Relaxed structures from a DFT study of the etch step (*Ge)SiHF2 → *GeF + SiHF(g) (SiHF leaving) on Ge(111), with one H on each top Ge atom

They can include metastable forms, forms that only their symmetry keeps from distorting, and reference structures, such as a clean host or a free molecule. Many lattices were held, and may come from another functional. Learned potentials proposed many of the starting structures, and made any amorphous part.

A slab (2 F, 54 Ge, 18 H and 1 Si atoms), relaxed in r2SCAN+rVV10 with the first 27 atoms held:
75
Lattice="11.9997 0 0 -5.9999 10.3921 0 0 0 25" pbc="T T F"
H 0 0 6
H 4 0 6
H 8 0 6
H -2 3.464 6
H 2 3.464 6
H 6 3.464 6
H -4 6.928 6
H 0 6.928 6
H 4 6.928 6
Ge 0 0 7.541
Ge 4 0 7.541
Ge 8 0 7.541
Ge -2 3.464 7.541
Ge 2 3.464 7.541
Ge 6 3.464 7.541
Ge -4 6.928 7.541
Ge 0 6.928 7.541
Ge 4 6.928 7.541
Ge 0 2.309 8.358
Ge 4 2.309 8.358
Ge 8 2.309 8.358
Ge -2 5.773 8.358
Ge 2 5.773 8.358
Ge 6 5.773 8.358
Ge -4 9.237 8.358
Ge 0 9.237 8.358
Ge 4 9.237 8.358
Ge 0 2.321 10.796
Ge 4.004 2.315 10.795
Ge 8.002 2.322 10.796
Ge -2.001 5.786 10.796
Ge 2.002 5.782 10.797
Ge 6 5.783 10.796
Ge -3.997 9.249 10.796
Ge 0.004 9.248 10.795
Ge 4.004 9.251 10.797
Ge 2.002 1.166 11.613
Ge 6.006 1.163 11.615
Ge 10.002 1.166 11.619
Ge 0.001 4.63 11.613
Ge 4.003 4.624 11.612
Ge 8.001 4.63 11.617
Ge -1.996 8.094 11.615
Ge 2.005 8.092 11.612
Ge 6.004 8.092 11.612
Ge 2.003 1.156 14.055
Ge 6.008 1.159 14.057
Ge 10.006 1.159 14.063
Ge 0.002 4.622 14.057
Ge 4.006 4.616 14.054
Ge 8.002 4.625 14.061
Ge -1.997 8.088 14.058
Ge 2.004 8.091 14.057
Ge 6.009 8.089 14.057
Ge 0.006 0.004 14.849
Ge 4.007 0.005 14.839
Ge -1.997 3.469 14.843
Ge 2.003 3.466 14.839
Ge 6.007 3.466 14.85
Ge -3.993 6.932 14.849
Ge 0.005 6.931 14.841
Ge 4.006 6.928 14.84
Ge 8.008 0.005 14.852
H 4.011 0.001 16.389
H -1.992 3.465 16.393
H 2.01 3.463 16.39
H 6.005 3.453 16.398
H -3.986 6.935 16.397
H 0.011 6.929 16.392
H -5.984 10.391 16.397
H 2.006 10.388 16.401
Si 4.072 6.895 17.205
F 5.39 6.125 17.668
F 4.203 8.386 17.752
H 2.928 6.267 17.9

A slab (2 F, 54 Ge, 18 H and 1 Si atoms), relaxed in r2SCAN+rVV10 with the first 27 atoms held:
75
Lattice="11.9997 0 0 -5.9999 10.3921 0 0 0 25" pbc="T T F"
H 0 0 6
H 4 0 6
H 8 0 6
H -2 3.464 6
H 2 3.464 6
H 6 3.464 6
H -4 6.928 6
H 0 6.928 6
H 4 6.928 6
Ge 0 0 7.541
Ge 4 0 7.541
Ge 8 0 7.541
Ge -2 3.464 7.541
Ge 2 3.464 7.541
Ge 6 3.464 7.541
Ge -4 6.928 7.541
Ge 0 6.928 7.541
Ge 4 6.928 7.541
Ge 0 2.309 8.358
Ge 4 2.309 8.358
Ge 8 2.309 8.358
Ge -2 5.773 8.358
Ge 2 5.773 8.358
Ge 6 5.773 8.358
Ge -4 9.237 8.358
Ge 0 9.237 8.358
Ge 4 9.237 8.358
Ge 0 2.31 10.796
Ge 4 2.31 10.797
Ge 8 2.31 10.797
Ge -1.999 5.774 10.796
Ge 1.999 5.774 10.796
Ge 6.001 5.774 10.797
Ge -3.998 9.239 10.795
Ge -0.002 9.241 10.798
Ge 3.999 9.238 10.795
Ge 2.001 1.155 11.618
Ge 6.001 1.158 11.619
Ge 10.001 1.154 11.617
Ge 0.001 4.619 11.617
Ge 4.001 4.62 11.615
Ge 8.002 4.619 11.618
Ge -1.999 8.082 11.617
Ge 2 8.084 11.612
Ge 6.002 8.084 11.61
Ge 2.003 1.157 14.06
Ge 6.001 1.155 14.063
Ge 9.998 1.155 14.06
Ge 0.001 4.619 14.059
Ge 3.998 4.617 14.061
Ge 8.001 4.617 14.06
Ge -1.994 8.084 14.06
Ge 2.001 8.085 14.057
Ge 6.007 8.087 14.052
Ge 0.001 0.002 14.844
Ge 4.003 -0.001 14.845
Ge 8.002 -0.001 14.849
Ge -1.997 3.463 14.843
Ge 6.002 3.465 14.85
Ge -3.994 6.926 14.842
Ge 0.005 6.926 14.848
Ge 4.008 6.932 14.846
Ge 1.999 3.464 14.851
H 8.004 0.001 16.397
H -1.994 3.461 16.393
H 1.997 3.454 16.399
H 6.004 3.472 16.4
H -3.999 6.927 16.393
H 0.012 6.927 16.397
H -1.996 10.384 16.395
H 6.003 10.381 16.396
Si 3.97 6.925 17.222
F 3.633 5.453 17.733
F 2.783 7.859 17.73
H 5.2 7.359 17.919

A slab (2 F, 54 Ge, 18 H and 1 Si atoms), relaxed in r2SCAN+rVV10 with the first 27 atoms held:
75
Lattice="11.9997 0 0 -5.9999 10.3921 0 0 0 25" pbc="T T F"
H 0 0 6
H 4 0 6
H 8 0 6
H -2 3.464 6
H 2 3.464 6
H 6 3.464 6
H -4 6.928 6
H 0 6.928 6
H 4 6.928 6
Ge 0 0 7.541
Ge 4 0 7.541
Ge 8 0 7.541
Ge -2 3.464 7.541
Ge 2 3.464 7.541
Ge 6 3.464 7.541
Ge -4 6.928 7.541
Ge 0 6.928 7.541
Ge 4 6.928 7.541
Ge 0 2.309 8.358
Ge 4 2.309 8.358
Ge 8 2.309 8.358
Ge -2 5.773 8.358
Ge 2 5.773 8.358
Ge 6 5.773 8.358
Ge -4 9.237 8.358
Ge 0 9.237 8.358
Ge 4 9.237 8.358
Ge 0 2.312 10.797
Ge 4.001 2.31 10.798
Ge 7.999 2.31 10.795
Ge -1.998 5.772 10.796
Ge 2.001 5.767 10.804
Ge 5.999 5.768 10.801
Ge -3.988 9.243 10.785
Ge -0.007 9.243 10.791
Ge 4 9.241 10.796
Ge 2.001 1.154 11.61
Ge 6.002 1.156 11.619
Ge 10.001 1.157 11.616
Ge 0.001 4.618 11.633
Ge 4.002 4.615 11.65
Ge 8.004 4.617 11.618
Ge -1.999 8.08 11.611
Ge 1.994 8.084 11.602
Ge 6.012 8.086 11.587
Ge 2.002 1.162 14.046
Ge 6.051 8.111 14.027
Ge 5.996 1.154 14.061
Ge 10.004 1.158 14.058
Ge 0.006 4.62 14.083
Ge 4.004 4.561 14.123
Ge 8.003 4.614 14.06
Ge -1.998 8.084 14.05
Ge 1.942 8.108 14.053
Ge 4.003 6.947 14.633
Ge 0.007 0.012 14.841
Ge -3.988 6.92 14.844
Ge -2.005 10.39 14.839
Ge 8.003 0.015 14.85
Ge 1.981 3.448 14.897
Ge 6.032 3.447 14.885
Ge -1.995 3.464 14.851
Ge -0.019 6.923 14.879
H 8.002 -0.001 16.398
H 1.961 3.319 16.433
H 6.063 3.425 16.427
H 9.999 3.455 16.4
H 2.154 5.828 16.368
H 7.99 6.936 16.39
H -0.071 6.992 16.421
H -5.983 10.379 16.388
H -2.003 10.387 16.388
F 4.091 7.18 16.543
F 4.014 4.821 17.448
Si 3.007 6.105 17.651
